Crystal, Space group, Case, Method, Remark, Result
Na2LaScSeS3, No. 6, under biaxial strain of +1% in the (010) plane, PBEsol, -, lowest Γ-point phonon frequency excluding acoustic modes (imaginary reported as negative) 62.79 cm⁻¹; ε∞ (isotropic average) 6.011; directionally averaged long-wavelength refractive index 2.452
YScO2H2, No. 115, -, MS1, -, formation enthalpy -2.37 eV/atom
NiSnO3, R-3, -0.75% uniaxial strain along [11-20], HSE06, -, net magnetization 0.40 μB per atom
Al2B3N5, No. 44, -, TASK, -, computed smallest direct gap 4.423 eV
Y2ZnGa, No. 38, -, PET-MAD-S 1.6 (machine-learned potential), -, bulk elastic modulus 58 GPa
Ca2RuN2, I4/mmm, -, LDA, -, V/N 14.9 Å^3/atom
PdTeO3, No. 11, under biaxial strain of -1% in the (001) plane, HSE06, -, computed smallest direct gap 2.357 eV
Cd3Pt4Al, No. 139, -, PET-OMAD-S (machine-learned potential), -, bulk elastic modulus 165 GPa
Ta2MoAlN2, No. 129, -, r2SCAN, -, computed energy band gap 0.00 eV
Pb2HgS3, No. 63, -, PBEsol, without LO-TO splitting, highest Γ-point phonon frequency 265 cm⁻¹
Cu2IrAg, No. 123, -, r2SCAN, -, "near-Fermi-level density of states (DOS, window half-width ≈ 0.2 eV) 0.560 states/eV per atom"
CdHg2TeSSe, No. 4, -, GAM, -, formation enthalpy -0.17 eV/atom
Hf2Pt2ZnHg, C2/m, +1.6% biaxial strain in the (001) plane, optB86b-vdW, -, "near-Fermi-level density of states (DOS, window half-width ≈ 0.2 eV) 0.412 states/eV per atom"
Ge2SnTe2S2, No. 8, -, PBEsol, -, V/N 24.9 Å^3/atom
In2SbBi, No. 115, -, r2SCAN, -, elastic stiffness coefficient c44 25.35 GPa; polycrystalline Poisson's ratio ν (Hill average) 0.290; polycrystalline longitudinal sound velocity 3.220 km/s; aggregate shear-wave velocity VS 1.751 km/s; Debye temperature ΘD from the average sound velocity 174.7 K
TaIr2, No. 10, -, r2SCAN, -, "near-Fermi-level density of states (DOS, window half-width ≈ 0.4 eV) 0.458 states/eV per atom"
RbKAuP, No. 11, -, PBEsol, -, aggregate shear-wave velocity VS 1.414 km/s; Debye temperature ΘD from the average sound velocity 153.7 K
BaMgCu, No. 129, -, HISS, -, V/N 32.0 Å^3/atom
Tl2SCl6, No. 71, -, HISS, -, lowest Γ-point phonon frequency excluding acoustic modes (imaginary reported as negative) 27.68 cm⁻¹
TaPd6Zn, P4/mmm, -, PBEsol, -, lowest Γ-point phonon frequency excluding acoustic modes (imaginary reported as negative) 109.3 cm⁻¹; phonon-limited basal-plane resistivity at 300 K 13.62 μΩ-cm; phonon contribution to the c-axis resistivity at 300 K 30.32 μΩ-cm; λe-ph 0.182; electron mean free path at 300 K 17.13 nm
Mg4AlSn, No. 123, -, r2SCAN, -, phonon-limited basal-plane resistivity at 300 K 14.37 μΩ-cm; phonon contribution to the c-axis resistivity at 300 K 17.81 μΩ-cm; λe-ph 0.286; electron mean free path at 300 K 13.87 nm
scheelite SrWO4, -, +1.5% uniaxial deformation along [110], r2SCAN, -, V/N 14.8 Å^3/atom
Li2Mg2InGaO6, No. 5, -, HSE06, -, average distance from In to its 6 nearest neighbors 2.152 Å; average distance from Ga to its 6 nearest neighbors 2.023 Å
AgGaSe2, No. 115, +0.8% uniaxial deformation along [110], r2SCAN, -, mean ε_trans -0.328 %